Computed values

compound & space group & system & functional & remark & result \\
\hline
the reaction SiH2Cl2* → SiHCl2* + H* on Si-terminated NbSi2(10-12) precovered with 6.5 Br per nm² & - & 1.53 nm² cell & r²SCAN+rVV10//rev-vdW-DF2 & not checked against measurements; the surface itself rearranges; an adsorbed state may be short-lived & reaction energy relative to isolated adsorbed species, without coadsorbate interactions 0.42 eV \\
tetragonal Al$_3$Ru$_2$ & No. 139 & Ti$_\text{Ru}$ defect, chemical-potential range limited by precipitation of the pure elements or by vacancies forming spontaneously, without other compounds as competing phases & r2SCAN & not checked against measurements & solution energy of Ti under Ru-rich conditions, relative to bulk Ti 0.99 eV; solution energy of Ti under Al-rich conditions, relative to bulk Ti -0.92 eV \\
w-AlN & - & Si$_\text{Al}$-Ge$_\text{Al}$, charge +1, spin 1/2, about Cs symmetry, nucleus: N with 3 Al at 1.90 to 1.91 Å and 1 Ge at 1.93 Å, 1.93 Å from the atom with the most spin, mean of 2 alike & HSE06 & this charge is never the stable one & principal component of A(¹⁴N) with the smallest absolute value 25.6 MHz; ¹⁴N principal hyperfine coupling constant (middle by magnitude) 25.7 MHz; ¹⁴N hyperfine A-tensor eigenvalue with the largest absolute value 33.6 MHz; core-polarization contribution to the ¹⁴N isotropic hyperfine coupling constant -1.95 MHz \\
zincite (ZnO) & - & Sb$_\text{Zn}$ defect, +2 charge state with 1 unpaired e⁻ & PBEsol (partly with r²SCAN force constants) + T-matrix & not checked against measurements; the defect's scattering is probably a little low; a charged defect's resonance can depend on the cell's size; leaves out scattering by the defect's spin or reorientation & frequency of the lowest phonon-scattering resonance, sharp or broad, determined from scattering phase shifts 1.5 THz \\
clean (111) surface of iridium & - & band of the Al-Cl stretch of Cl bonded to Al and Ir (one mode per cell) at the reacting site after the step AlCl3 → AlCl2* + Cl*, simulation cell of 1.0 nm² & rev-vdW-DF2 & such values missed their lab check in r2SCAN+rVV10; the product may have lower forms & wave number (harmonic) 368 1/cm \\
MoO$_2$F$_2$ on the (110) surface of molybdenum precovered with 23.2 boron atoms per nm² & - & A = 1.12 nm² & RPBE//rev-vdW-DF2 & the same calculation in rev-vdW-DF2 missed its lab check on clean surfaces; it may split as it lands & change in adsorption energy relative to the clean surface (positive = weaker binding) 1.81 eV \\
bare CoSi2(111), ending in a Si-Co-Si trilayer & - & ordered monolayer of the phosphonic acid C8H19O3P (R-PO(OH)2 → RPO3H* + ½ H2, R = octyl), surface density 4.1 molecules per nm², 2 in each cell & r²SCAN+rVV10 on rev-vdW-DF2 geometries & not checked against measurements; a packing that reacted further is lower, so the layer may not last; a proton has passed between the heads, so the equation gives their average form; includes a rearrangement of the surface & reaction energy per molecule relative to the uncoated surface and gas-phase molecules (negative = favorable) -2.88 eV \\
Al(C$_2$H$_5$)$_2$(CH$_3$O) adsorbed on Al-terminated D023-ZrAl$_3$(110) & - & - & detailed balance with unit sticking on optB88-vdW//rev-vdW-DF2 & the same calculation in rev-vdW-DF2 missed its lab check on binding energies; some starts fell apart, so it may be short-lived & base-10 logarithm of the desorption rate constant in s⁻¹ at 200 °C -2.7; base-10 logarithm of the desorption rate constant in s⁻¹ at 300 °C 1.0; base-10 logarithm of the desorption rate constant in s⁻¹ at 400 °C 3.6 \\
interfacial Si dangling bond with two Si and one Ge neighbours at HfO$_2$/SiO$_2$ on Si$_{0.75}$Ge$_{0.25}$(001) coherently strained to Si & - & 0.4 Å into the Si0.75Ge0.25 from interface 1, the upper (001) face of Si0.75Ge0.25 against SiO2, total charge 0, reaction: Si-H + HF → Si-F + H2 & r²SCAN + harmonic transition-state theory & one path at one site in one model; only H's modes are counted; no tunnelling; not checked against measurements & factor by which the forward reaction is faster with hydrogen than with deuterium at 125 °C 2.6; factor by which the forward reaction is faster with hydrogen than with deuterium at 400 °C 1.9; ratio of reverse rate constants for H and D, k$_r$(H)/k$_r$(D), at 125 °C 2.1; ratio of reverse rate constants for H and D, k$_r$(H)/k$_r$(D), at 400 °C 2.0 \\
hydroxylated bixbyite In$_2$O$_3$(111), OH_br density = 3.4 nm⁻² (br = bridging) & - & reaction O-InMe2* + O3 → O-InMe(CH2-OOOH)* (oxidant's insertion; following O-H* + InMe3 → O-InMe2* + CH4; the grafted In is bonded to one O and one OH of the surface), surface supercell of 1.78 nm² & ωB97M-V//r²SCAN+rVV10 & not checked against measurements; a higher saddle may lie on the way; a lower path may exist; one determinant describes ozone poorly & activation barrier relative to the adsorbed state 1.30 eV; E$_{TS}$ − E(separated reactants) 0.46 eV; barrier for the reverse reaction 3.05 eV; E$_a$,overall (largest energy increase from any state to a later one) 1.30 eV \\
interstitial H in a non-crystalline In-Ga-Zn mixed oxide (In:Ga:Zn = 3:2:1 by moles of metal) & - & number of atoms: 174, sample index: 2 & HSE06 (relaxed in HSE06) + transition-state theory with r²SCAN prefactors & a learned potential made the glass; the activation energy is too high, to judge by measurements & log D (base 10, D in cm²/s) at 100 °C with E$_F$ pinned at the CBM and trapping in the -1 charge state -15.2 \\
amorphous In-Ga-Zn oxide (In:Ga:Zn = 1:1:4) & - & O atom (bonded to 1 In and 3 Zn at 1.94 to 2.16 Å), defect-free, quenched sample 5 & LAK on r²SCAN geometries & such values missed their lab check; a learned potential made the glass & ¹⁷O quadrupolar coupling constant C_Q 1.33 MHz \\
4H-SiC & P63mc & C on Si's site next to interstitial C, in its lowest form at each charge & r2SCAN & not checked against measurements & minimum eigenvalue of the elastic dipole tensor P(q = +2), electron chemical potential at the VBM (positive for a defect that expands the host) -10.0 eV; second-largest principal value of the elastic dipole tensor P$_{ij}$ at q = +2 with the Fermi level at the valence band edge (positive sign for expansion) -8.6 eV; largest elastic dipole eigenvalue at charge +2, Fermi energy at the valence-band maximum (positive if the lattice expands) 22.0 eV \\
a-In–Ga–Zn–O with cation ratio In:Ga:Zn = 5:1:3 & - & Zn atom (bonded to 5 O at 1.89 to 2.32 Å), quenched, defect-free, sample ID 5 & LAK on r²SCAN geometries & such values missed their lab check; a learned potential made the glass & ⁶⁷Zn quadrupole coupling constant (C_Q) 25.3 MHz \\
F–Si(100)(2×1) with one Si–F bond per dimer atom & - & C atom (in C2H4; bonded to 2 H and C, and to Si of the surface; one of 2 alike) of reacted C2H4 (inserted into a surface Si-Si bond), surface coverage 0.85 nm⁻² & r²SCAN ΔSCF on r²SCAN+rVV10 geometries & other products may be lower & C 1s binding energy (referenced to the vacuum level of the adsorbate-free surface, calibrated to one measured line) 290.42 eV \\
rock-salt MgO & - & V$_\text{O}$-Ti$_\text{Mg}$, charge +1, spin 1/2, about C2v symmetry, nucleus: Ti with 5 O at 2.01 to 2.13 Å, part of the defect and with the most spin & DD-PBE0 on HSE06 geometries & - & Voronoi atomic spin population ρ 0.928 electrons \\
diamond-cubic Ge & - & V$_\text{Ge}$-Bi$_\text{Ge}$, at the measured lattice, charge -2, spin 1/2, about Cs symmetry, nucleus: Ge with 4 Ge at 2.45 to 2.46 Å, 4.24 Å from the atom with the most spin, mean of 2 alike & r²SCAN on HSE06 geometries & probably depends on the cell's size; sensitive to the k-mesh & Voronoi atomic spin population ρ 0.017 electrons \\
gaseous ZrF4(thf) & - & name: tetrafluoro(tetrahydrofuran)zirconium & G0W0@ωB97X-D3(BJ)//ωB97X-D3(BJ) & not checked against measurements & E$_B$ of occupied level 1 (numbered from the HOMO, degenerate levels grouped) 11.6 eV; E$_B$ of occupied level 2 (numbered from the HOMO, degenerate levels grouped) 13.2 eV; E$_B$ of occupied level 3 (numbered from the HOMO, degenerate levels grouped) 13.2 eV; E$_B$ of occupied level 4 (numbered from the HOMO, degenerate levels grouped) 13.6 eV; E$_B$ of occupied level 5 (numbered from the HOMO, degenerate levels grouped) 13.8 eV; E$_B$ of occupied level 6 (numbered from the HOMO, degenerate levels grouped) 14.1 eV \\
β-Si3N4(0001) with 6.0 NH2 and 6.0 NH per nm² & - & reaction N-H* + In(acac)3 → N-In(acac)2* + Hacac (first ligand exchange), 1.50 nm² cell & r²SCAN+rVV10 & - & new In-N bond length in the product 2.03 Å \\
alpha-quartz SiO2 & P3221 & S on O's site next to interstitial Cu, charge 0, spin 1/2, about C1 symmetry, nucleus: Si with 3 O at 1.63 to 1.66 Å, 1 Cu at 2.26 Å and 1 S at 2.42 Å, 2.26 Å from the atom with the most spin & HSE06 & this charge is never the stable one & Voronoi atomic spin population ρ 0.201 electrons; s-orbital spin population in the atom's PAW sphere 0.044 electrons; l = 1 component of the spin population in the atom's PAW sphere 0.058 electrons; N$_d$↑ − N$_d$↓ in the atom's PAW sphere 0.016 electrons \\
In-Zn-O in the amorphous phase (In:Zn at. ratio 5:1) & - & In atom (bonded to 5 O; 3.89 Å from the defect) at interstitial H (charge -1; as H on metal; nearest metals In at 1.8 Å, In at 1.9 Å, In at 3.0 Å, In at 3.5 Å and Zn at 3.6 Å) & LAK on r²SCAN geometries & such values missed their lab check, which had only other elements; a learned potential made the glass; usually not the lowest form at this charge & ¹¹⁵In C_Q 209 MHz \\
adsorbate-free Ni(111) & - & reaction NH3 → NH2* + H* (dissociative adsorption), surface supercell of 0.83 nm² & r²SCAN+rVV10 & - & change in activation energy on including ZPE, with the adsorbed state as the initial state -0.18 eV; ΔZPE of the transition state relative to the separated reactants -0.08 eV; ZPE correction to the adsorption energy of the unreacted adsorbed state 0.10 eV; ΔZPE of reaction (separated reactants → product) -0.04 eV \\
Si_3≡C• defect near the interface of SiO$_2$ on the polar faces of 4H-SiC & - & 0.8 Å into the 4H-SiC from interface 2, the C face, (000-1), of 4H-SiC against SiO2, total charge 0, reaction: C-H + H2O → C-OH + H2 & r2SCAN & one path at one site in one model; a lower spin state wasn't relaxed; only H's modes are counted, with one too many at the saddle; not checked against measurements & zero-point energy of the transition state minus that of the reactant state, with hydrogen -0.106 eV; change in forward barrier height due to zero-point energy, deuterated -0.075 eV; zero-point correction to the reverse barrier with hydrogen 0.169 eV; zero-point vibrational energy correction to the reverse activation barrier, deuterium isotope 0.119 eV; reaction ZPE change, products minus reactants, with ¹H -0.275 eV; zero-point energy correction to the reaction energy, with deuterium -0.195 eV \\
Ga$_2$O$_3$ (amorphous) & - & O atom (bonded to 3 Ga; 2.56 Å from the defect) at an O vacancy holding two H (charge +2; as one H on metal and a hydroxyl; the missing O was bonded to 3 Ga; nearest metals Ga at 1.9 Å, Ga at 2.3 Å, Ga at 2.5 Å, Ga at 2.7 Å and Ga at 2.9 Å) & r2SCAN & not checked against measurements; a learned potential made the glass; without the cell's charged background, about 0.2 eV higher per unit of positive charge; with the core hole its sign may differ & initial-state O 1s core-level shift (CLS) from the mean O binding energy in the defect-free film 0.46 eV; defect-induced initial-state shift in the O 1s binding energy of the same atom -0.13 eV \\
wurtzite GaN & No. 186 & Cd$_\text{Ga}$-Al$_\text{Ga}$, charge 0, spin 1/2, about Cs symmetry, nucleus: Cd with 4 N at 2.14 to 2.26 Å, part of the defect, 2.26 Å from the atom with the most spin & PBEsol on HSE06 geometries & - & Voronoi atomic spin population ρ 0.034 electrons \\
theta-Al2O3 & C2/m & vacancy of Al next to interstitial H, charge -1, spin 1/2, on the Al site with 4 O at a mean 1.77 Å, about Cs symmetry, nucleus: Al with 4 O at 1.75 to 1.80 Å, 3.13 Å from the atom with the most spin, mean of 2 alike & HSE06 & the isotropic part lacks core polarization & isotropic component of the aluminum-27 hyperfine interaction -1.10 MHz; axial part b of the aluminum-27 hyperfine interaction (A∥ = A$_{iso}$ + 2b) 0.58 MHz \\
(111) face of bare rhodium & - & ordered monolayer of the amine C4H11N (R-NH2 → RNH2*, R = butyl), surface density 4.02 molecules per nm², 1 in each cell & BEEF-vdW on rev-vdW-DF2 geometries & not checked against measurements & reaction energy per molecule relative to the uncoated surface and gas-phase molecules (negative = favorable) -0.84 eV; work function of the unfunctionalized surface 5.35 eV \\
CH$_3$CH(CH$_2$)CH$_3$ adlayer on the Al/Cu-terminated (101) surface of θ-CuAl$_2$ & - & A = 1.41 nm² & r²SCAN+rVV10//rev-vdW-DF2 & not checked against measurements; the surface itself rearranges; at best metastable in rev-vdW-DF2; may be far too high, as forms that rebuild the surface were set aside & mean formation energy per adsorbate at 6.4 per nm², against CH$_4$(g) and H$_2$(g) 3.28 eV \\
hydroxylated monoclinic ZrO2(-111), with 4.5 bridging OH per nm² & - & band of the Hf-O stretch of O bonded to Hf and Zr (one mode per cell) at the reacting site before the step O-HfCl3* + H2O → O-HfCl2(OH)* + HCl (earlier: HfCl4 binds at O-H and loses Cl as HCl), 1.3 nm² cell & r²SCAN+rVV10 & such values missed their lab check in r2SCAN+rVV10 & wave number (harmonic) 737 1/cm; vibrational wavenumber in the harmonic approximation with hydrogen exchanged for deuterium 740 1/cm \\
cubic AlMo$_3$ & No. 223 & Cr$_3$Si-type, (011)[100] shear, other stress components relaxed & RPBE & - & shear stress (true) at 21% applied shear strain 18.5 GPa; shear stress (true) at 24.5% applied shear strain 20.3 GPa; shear stress (true) at 28% applied shear strain 21.6 GPa; shear stress (true) at 31.5% applied shear strain 21.9 GPa; shear stress (true) at 35% applied shear strain 21.1 GPa \\
amorphous In-Ga oxide (In:Ga = 1:1) & - & In atom (bonded to 6 O; 3.71 Å from the defect) at interstitial H (charge -1; as H on metal; nearest metals Ga at 1.6 Å, In at 2.0 Å, Ga at 2.7 Å, In at 2.7 Å and Ga at 3.3 Å) & r2SCAN & such values missed their lab check, which had only other elements; a learned potential made the glass; usually not the lowest form at this charge & ¹¹⁵In C_Q -424 MHz; η (EFG) 0.19 \\
a-In–Ga–Zn–O with cation ratio In:Ga:Zn = 10:1:1 & - & In atom (bonded to 5 O; 3.53 Å from the defect) at an O vacancy (charge 0; the missing O was bonded to 2 In and 1 Ga; nearest metals Ga at 1.5 Å, In at 1.6 Å, In at 2.3 Å, In at 3.2 Å and In at 3.5 Å) & LAK on r²SCAN geometries & such values missed their lab check, which had only other elements; a learned potential made the glass & ¹¹⁵In C_Q -216 MHz \\